PBEsol + harmonic transition-state theory on rescaled r2SCAN geometries and vibrations gives F interstitial migration in WC (tungsten monocarbide) (space group #187) (kick-out path with F replacing lattice C, fastest axis [001], F$_2$ pressure of 1 bar, dilute limit, compound formation neglected) (remark: not checked against measurements; a lower path may have been missed) a log10 permeability in atoms/(m·s) at 100 °C of -64.3, a log10 permeability in atoms/(m·s) at 400 °C of -27.5 and a log10 permeability in atoms/(m·s) at 800 °C of -10.4. r2SCAN+rVV10 + harmonic transition-state theory on rescaled r2SCAN geometries and vibrations predicts that S migration by the interstitial mechanism in VSi2 (space group P6222) (on the way S takes a site of Si and pushes that atom out, in the fastest direction, within the (001) plane, under 1 bar of S2, as if the solution stayed dilute and no compound formed) (remark: not checked against measurements; an unconverged hop may be higher; reaching this path from the most stable site may cost more) has a log10 permeability in atoms/(m·s) at 100 °C of -54.7, a log10 permeability in atoms/(m·s) at 400 °C of -22.9 and a log10 permeability in atoms/(m·s) at 800 °C of -8.1. r2SCAN + harmonic transition-state theory gives He interstitial migration in TiSi (titanium monosilicide) (space group #62) (maximum over directions, along [010], 1 bar of helium, treated as a dilute solid solution with no compound phases) (remark: not checked against measurements) a log10 permeability in atoms/(m·s) at 100 °C of -42.3, a log10 permeability in atoms/(m·s) at 400 °C of -16.5 and a log10 permeability in atoms/(m·s) at 800 °C of -4.5. RPBE + harmonic transition-state theory on rescaled r2SCAN geometries and vibrations gives Br interstitial migration in Al (aluminium) (space group #225) (exposed to HBr and H$_2$ at 1 bar each, extrapolated from infinite dilution, ignoring compound formation) (remark: not checked against measurements; the small cell strains the interstitial, raising its energy; the small cell strains the saddle, raising its energy; the barrier differs much at the rougher settings that chose the path) a log10 permeability in atoms/(m·s) at 100 °C of -53.9, a log10 permeability in atoms/(m·s) at 400 °C of -22.0 and a log10 permeability in atoms/(m·s) at 800 °C of -7.2. RPBE + harmonic transition-state theory on rescaled r2SCAN geometries and vibrations gives N interstitial migration in TaSi$_2$ (tantalum disilicide) (space group #180) (highest-D direction, (001) in-plane, exposed to NH$_3$ and H$_2$ each at 1 bar, Henrian behavior and no compound precipitation assumed) (remark: not checked against measurements; a lower path may have been missed) a log10 permeability in atoms/(m·s) at 100 °C of -22.5, a log10 permeability in atoms/(m·s) at 400 °C of -2.1 and a log10 permeability in atoms/(m·s) at 800 °C of 7.6. r2SCAN+rVV10 + harmonic transition-state theory on rescaled r2SCAN geometries and vibrations gives O migration by the interstitial mechanism in W2C (space group P-31m) (in the fastest direction, within the (001) plane, under 1 bar of O2, as if the solution stayed dilute and no compound formed) (remark: not checked against measurements; beyond the dilute limit, so only a formal value) a log10 permeability in atoms/(m·s) at 100 °C of 10.8 and a log10 permeability in atoms/(m·s) at 400 °C of 13.6. r2SCAN+rVV10 + harmonic transition-state theory on rescaled r2SCAN geometries and vibrations predicts that B interstitial migration in Ta (tantalum metal) (space group #229) (exposed to B$_2$H$_6$ and H$_2$ at 1 bar each, extrapolated from infinite dilution, ignoring compound formation) (remark: the same calculation in r2SCAN missed its lab check on diffusivities; beyond the dilute limit, so only a formal value) has a log10 permeability in atoms/(m·s) at 100 °C of 16.9, a log10 permeability in atoms/(m·s) at 400 °C of 21.7 and a log10 permeability in atoms/(m·s) at 800 °C of 24.1. RPBE + harmonic transition-state theory on rescaled r2SCAN geometries and vibrations gives O migration by the interstitial mechanism in RuTi (space group Pm-3m) (under 1 bar of O2, as if the solution stayed dilute and no compound formed) (remark: not checked against measurements; beyond the dilute limit, so only a formal value) a log10 permeability in atoms/(m·s) at 100 °C of 9.8, a log10 permeability in atoms/(m·s) at 400 °C of 13.5 and a log10 permeability in atoms/(m·s) at 800 °C of 15.4. r2SCAN + harmonic transition-state theory predicts that H migration by the interstitial mechanism in CoSi2 (space group Fm-3m) (no tunneling, under 1 bar of H2, as if the solution stayed dilute and no compound formed) (remark: not checked against measurements) has a log10 permeability in atoms/(m·s) at 100 °C of 4.2, a log10 permeability in atoms/(m·s) at 400 °C of 10.8 and a log10 permeability in atoms/(m·s) at 800 °C of 13.9. r2SCAN+rVV10 + harmonic transition-state theory on rescaled r2SCAN geometries and vibrations predicts that S interstitial migration in TiSi$_2$ (titanium disilicide) (space group #63) (kick-out path with S replacing lattice Si, fastest axis [001], S$_2$ pressure of 1 bar, dilute limit, compound formation neglected) (remark: not checked against measurements; an unconverged hop may be higher) has a log10 permeability in atoms/(m·s) at 100 °C of -50.9, a log10 permeability in atoms/(m·s) at 400 °C of -20.5 and a log10 permeability in atoms/(m·s) at 800 °C of -6.3. r2SCAN+rVV10 + harmonic transition-state theory on rescaled r2SCAN geometries and vibrations gives F migration by the interstitial mechanism in TiB2 (space group P6/mmm) (in the fastest direction, within the (001) plane, under 1 bar of F2, as if the solution stayed dilute and no compound formed) (remark: not checked against measurements) a log10 permeability in atoms/(m·s) at 100 °C of -48.1, a log10 permeability in atoms/(m·s) at 400 °C of -18.6 and a log10 permeability in atoms/(m·s) at 800 °C of -4.9. r2SCAN+rVV10 + harmonic transition-state theory on rescaled r2SCAN geometries and vibrations predicts that P interstitial migration in PtAl$_2$ (platinum dialuminide) (space group #225) (lowest-energy state has P occupying a Pt site with that Pt displaced, partial pressures of PH$_3$ and H$_2$ both 1 bar, assuming dilute solution and no compound) (remark: not checked against measurements; the lowest interstitial has a host atom off its site, which may take a high barrier to reach; in the undisturbed crystal it would dissolve less, bind to vacancies much more strongly and perhaps move faster; reaching this path from the most stable site may cost more; beyond the dilute limit, so only a formal value) has a log10 permeability in atoms/(m·s) at 100 °C of -4.1, a log10 permeability in atoms/(m·s) at 400 °C of 8.3 and a log10 permeability in atoms/(m·s) at 800 °C of 14.2. RPBE + harmonic transition-state theory on rescaled r2SCAN geometries and vibrations gives I interstitial migration in RhSi (rhodium monosilicide) (space group #62) (parallel to [010], the direction of highest diffusivity, in 1 bar HI + 1 bar H$_2$, treated as a dilute solid solution with no compound phases, at equilibrium I replaces one Si and pushes it off its site) (remark: not checked against measurements; the lowest interstitial has a host atom off its site, which may take a high barrier to reach; the small cell strains the interstitial, raising its energy; the small cell strains the saddle, raising its energy; one saddle of the network is mostly a move of host atoms, with an assumed prefactor; a lower path may have been missed) a log10 permeability in atoms/(m·s) at 100 °C of -100.0, a log10 permeability in atoms/(m·s) at 400 °C of -47.9 and a log10 permeability in atoms/(m·s) at 800 °C of -23.7. RPBE + harmonic transition-state theory on rescaled r2SCAN geometries and vibrations predicts that P interstitial migration in Ti (titanium) (space group #194) (fastest direction, in the (001) plane, at 1 bar P2, assuming a dilute solution and no compound formation) (remark: not checked against measurements; reaching this path from the most stable site may cost more; beyond the dilute limit, so only a formal value) has a log10 permeability in atoms/(m·s) at 100 °C of 29.2, a log10 permeability in atoms/(m·s) at 400 °C of 24.3 and a log10 permeability in atoms/(m·s) at 800 °C of 22.1. RPBE + harmonic transition-state theory on rescaled r2SCAN geometries and vibrations predicts that N interstitial migration in Re (rhenium) (space group #194) (fastest direction: [001], at 1 bar NH$_3$ and 1 bar H$_2$, dilute limit, compound formation neglected) (remark: the same calculation in r2SCAN missed its lab check on diffusivities) has a log10 permeability in atoms/(m·s) at 100 °C of -16.7, a log10 permeability in atoms/(m·s) at 400 °C of 1.7 and a log10 permeability in atoms/(m·s) at 800 °C of 10.5. r2SCAN+rVV10 + harmonic transition-state theory on rescaled r2SCAN geometries and vibrations gives He interstitial migration in TiAl (titanium monoaluminide) (space group #123) (maximum over directions, along [001], 1 bar of helium, treated as a dilute solid solution with no compound phases) (remark: not checked against measurements; run without spin, though r2SCAN would give the crystal moments) a log10 permeability in atoms/(m·s) at 100 °C of -35.7, a log10 permeability in atoms/(m·s) at 400 °C of -12.4 and a log10 permeability in atoms/(m·s) at 800 °C of -1.6.